Computed values

* monoclinic (P21/c) HfO2, clamped to the polar phase's (111) plane at +1% biaxial strain, in its own lowest orientation: r²SCAN+rVV10 (remark: not checked against measurements) pseudocubic lattice parameter, shortest axis 4.909 angstrom, intermediate axis length of the pseudocubic unit cell 5.065 angstrom, longest pseudocubic lattice parameter 5.279 angstrom
* ZrO2, tetragonal, S.G. P42/nmc, 3.12% of cation sites occupied by Ge, fully relaxed, single Zr31GeO64 SQS: r2SCAN (remark: not checked against measurements) pseudocubic lattice parameter, shortest axis 5.087 angstrom, intermediate axis length of the pseudocubic unit cell 5.087 angstrom, longest pseudocubic lattice parameter 5.222 angstrom
* antipolar orthorhombic Pbca ZrO2 with a germanium cation fraction of 6.25%, lattice-matched to the polar phase's (111) plane under -2% biaxial strain, own minimum-energy orientation, cation disorder from a single Zr30Ge2O64 SQS: r²SCAN+rVV10 (remark: not checked against measurements) pseudocubic lattice parameter, shortest axis 4.994 angstrom, intermediate axis length of the pseudocubic unit cell 5.036 angstrom, longest pseudocubic lattice parameter 5.219 angstrom
* monoclinic (P21/c) ZrO2 with Sc on 18.8% of the cation sites and compensating vacancies on 4.69% of the O sites, stress-free, one quasi-random Zr26Sc6O61 cell: r²SCAN+rVV10 (remark: not checked against measurements) pseudocubic lattice parameter, shortest axis 5.153 angstrom, intermediate axis length of the pseudocubic unit cell 5.187 angstrom, longest pseudocubic lattice parameter 5.289 angstrom
* monoclinic ZrO2, space group P21/c, epitaxial constraint: polar phase (101), biaxial strain -1%, orientation chosen by lowest energy for this phase: PBEsol (remark: not checked against measurements; the monoclinic phase is strongly distorted) pseudocubic lattice parameter, shortest axis 5.000 angstrom, intermediate axis length of the pseudocubic unit cell 5.184 angstrom, longest pseudocubic lattice parameter 5.475 angstrom
* tetragonal (P42/nmc) ZrO2 with Sc on 6.25% of the cation sites, compensating vacancies on 1.56% of the O sites and uncompensated vacancies on 1.56% of the O sites, stress-free, one quasi-random Zr30Sc2O62 cell: LDA (remark: not checked against measurements) pseudocubic lattice parameter, shortest axis 5.025 angstrom, intermediate axis length of the pseudocubic unit cell 5.025 angstrom, longest pseudocubic lattice parameter 5.091 angstrom
* tetragonal (P42/nmc) HfO2 with La on 6.25% of the cation sites and W on 3.12% of the cation sites, stress-free, one quasi-random Hf29La2WO64 cell: r2SCAN (remark: not checked against measurements; the tetragonal cell is distorted, and is tetragonal only on average) pseudocubic lattice parameter, shortest axis 5.100 angstrom, intermediate axis length of the pseudocubic unit cell 5.116 angstrom, longest pseudocubic lattice parameter 5.245 angstrom
* antipolar ZrO2 (orthorhombic, Pbca, No. 61) with site occupancies of 3.12% Al (cation) and 1.56% F (anion), fully relaxed, single Zr31AlO63F SQS: PBEsol (remark: not checked against measurements) pseudocubic lattice parameter, shortest axis 5.015 angstrom, intermediate axis length of the pseudocubic unit cell 5.066 angstrom, longest pseudocubic lattice parameter 5.239 angstrom
* antipolar orthorhombic (Pbca) HfO2 with La on 6.25% of the cation sites and compensating vacancies on 1.56% of the O sites, with the dopants filling adjacent cation planes in turn, normal to the polar phase's c axis, variable-cell relaxation to zero stress, Hf30La2O63 supercell: r²SCAN+rVV10 (remark: not checked against measurements) pseudocubic lattice parameter, shortest axis 5.026 angstrom, intermediate axis length of the pseudocubic unit cell 5.084 angstrom, longest pseudocubic lattice parameter 5.242 angstrom
* t-HfO2:La (P42/nmc) with 12.5% La on the cation sublattice and 3.12% charge-compensating V_O on the O sublattice, fully relaxed, single Hf28La4O62 SQS: PBEsol (remark: not checked against measurements; the tetragonal cell is distorted, and is tetragonal only on average; nearer to cubic than to tetragonal) pseudocubic lattice parameter, shortest axis 5.128 angstrom, intermediate axis length of the pseudocubic unit cell 5.132 angstrom, longest pseudocubic lattice parameter 5.183 angstrom
* ZrO2, tetragonal, S.G. P42/nmc, 12.5% of cation sites occupied by Ce, lattice-matched to the polar phase's (001) plane under 0% biaxial strain, own minimum-energy orientation, cation disorder from a single Zr28Ce4O64 SQS: r²SCAN+rVV10 (remark: not checked against measurements) pseudocubic lattice parameter, shortest axis 5.112 angstrom, intermediate axis length of the pseudocubic unit cell 5.120 angstrom, longest pseudocubic lattice parameter 5.307 angstrom
* monoclinic (P21/c) ZrO2 with Ge on 12.5% of the cation sites, with the dopants filling adjacent cation planes in turn, normal to the polar phase's b axis, stress-free, Zr28Ge4O64 cell: r2SCAN (remark: not checked against measurements; the monoclinic phase is strongly distorted) pseudocubic lattice parameter, shortest axis 5.099 angstrom, intermediate axis length of the pseudocubic unit cell 5.131 angstrom, longest pseudocubic lattice parameter 5.376 angstrom
* ZrO2:La (12.5 cat%) in the monoclinic P21/c phase with compensating V_O on 3.12% of sites, lattice-matched to the polar phase's (001) plane under +2% biaxial strain, own minimum-energy orientation, cation disorder from a single Zr28La4O62 SQS: r²SCAN+rVV10 (remark: not checked against measurements) pseudocubic lattice parameter, shortest axis 5.220 angstrom, intermediate axis length of the pseudocubic unit cell 5.243 angstrom, longest pseudocubic lattice parameter 5.380 angstrom
* t-ZrO2:Bi (P42/nmc) with 6.25% Bi on the cation sublattice and 1.56% charge-compensating V_O on the O sublattice, fully relaxed, single Zr30Bi2O63 SQS: HSE06 (remark: not checked against measurements; the tetragonal cell is distorted, and is tetragonal only on average) pseudocubic lattice parameter, shortest axis 5.106 angstrom, intermediate axis length of the pseudocubic unit cell 5.109 angstrom, longest pseudocubic lattice parameter 5.238 angstrom
* (Ba, Mo) co-doped monoclinic HfO2 (P21/c) with 6.25% Ba and 6.25% Mo on the cation sites, fully relaxed, single Hf28Ba2Mo2O64 SQS: r2SCAN (remark: not checked against measurements) pseudocubic lattice parameter, shortest axis 5.158 angstrom, intermediate axis length of the pseudocubic unit cell 5.190 angstrom, longest pseudocubic lattice parameter 5.433 angstrom
* non-polar orthorhombic Hf0.5Zr0.5O2 (space group Pbcn) co-doped with 6.25 cat.% In and 6.25 cat.% Ta, fully relaxed, single Hf14Zr14In2Ta2O64 SQS: r2SCAN (remark: not checked against measurements) pseudocubic lattice parameter, shortest axis 4.932 angstrom, intermediate axis length of the pseudocubic unit cell 5.226 angstrom, longest pseudocubic lattice parameter 5.741 angstrom
* monoclinic (P21/c) Hf0.25Zr0.75O2 with Gd on 12.5% of the cation sites and compensating vacancies on 3.12% of the O sites, stress-free, one quasi-random Zr21Hf7Gd4O62 cell: r2SCAN (remark: not checked against measurements) pseudocubic lattice parameter, shortest axis 5.195 angstrom, intermediate axis length of the pseudocubic unit cell 5.244 angstrom, longest pseudocubic lattice parameter 5.351 angstrom
* tetragonal (P42/nmc) Hf0.5Zr0.5O2 with Sb on 18.8% of the cation sites and compensating vacancies on 4.69% of the O sites, stress-free, one quasi-random Hf13Zr13Sb6O61 cell: PBEsol (remark: not checked against measurements; the tetragonal cell is distorted, and is tetragonal only on average) pseudocubic lattice parameter, shortest axis 5.123 angstrom, intermediate axis length of the pseudocubic unit cell 5.153 angstrom, longest pseudocubic lattice parameter 5.163 angstrom
* antipolar orthorhombic (Pbca) ZrO2 co-doped with 6.25 cat.% Ga and 6.25 cat.% Nb, fully relaxed, single Zr28Ga2Nb2O64 SQS: r²SCAN+rVV10 (remark: not checked against measurements) pseudocubic lattice parameter, shortest axis 5.003 angstrom, intermediate axis length of the pseudocubic unit cell 5.062 angstrom, longest pseudocubic lattice parameter 5.232 angstrom
* monoclinic HfO2, space group P21/c, with Ce substituted on 6.25% of the cation sublattice, lattice-matched to the polar phase's (001) plane under -1% biaxial strain, own minimum-energy orientation, cation disorder from a single Hf30Ce2O64 SQS: r²SCAN+rVV10 (remark: not checked against measurements) pseudocubic lattice parameter, shortest axis 4.996 angstrom, intermediate axis length of the pseudocubic unit cell 5.199 angstrom, longest pseudocubic lattice parameter 5.313 angstrom
* Y-doped antipolar orthorhombic Pbca ZrO2 with 6.25% Y on the cation sites and 1.56% charge-compensating O vacancies on the O sites, lattice-matched to the polar phase's (001) plane under -2% biaxial strain, own minimum-energy orientation, cation disorder from a single Zr30Y2O63 SQS: PBEsol (remark: not checked against measurements) pseudocubic lattice parameter, shortest axis 4.964 angstrom, intermediate axis length of the pseudocubic unit cell 5.160 angstrom, longest pseudocubic lattice parameter 5.270 angstrom
* orthorhombic antipolar polymorph of Hf0.5Zr0.5O2 with Pbca symmetry, lattice-matched to the polar phase's (001) plane under -1% biaxial strain, own minimum-energy orientation, cation disorder from a single Hf16Zr16O64 SQS: r2SCAN (remark: not checked against measurements) pseudocubic lattice parameter, shortest axis 5.000 angstrom, intermediate axis length of the pseudocubic unit cell 5.101 angstrom, longest pseudocubic lattice parameter 5.214 angstrom
* Sr-doped polar orthorhombic HfO2 (Pca2₁) with Sr on 3.12% of cation sites and charge-compensating vacancies on 1.56% of O sites, lattice-matched to the polar phase's (111) plane under +2% biaxial strain, own minimum-energy orientation, cation disorder from a single Hf31SrO63 SQS: r2SCAN (remark: not checked against measurements) pseudocubic lattice parameter, shortest axis 5.077 angstrom, intermediate axis length of the pseudocubic unit cell 5.115 angstrom, longest pseudocubic lattice parameter 5.308 angstrom
* t-Hf0.5Zr0.5O2:Gd (P42/nmc) with 6.25% Gd on the cation sublattice and 1.56% charge-compensating V_O on the O sublattice, lattice-matched to the polar phase's (001) plane under 0% biaxial strain, own minimum-energy orientation, cation disorder from a single Hf15Zr15Gd2O63 SQS: PBEsol (remark: not checked against measurements) pseudocubic lattice parameter, shortest axis 5.053 angstrom, intermediate axis length of the pseudocubic unit cell 5.094 angstrom, longest pseudocubic lattice parameter 5.259 angstrom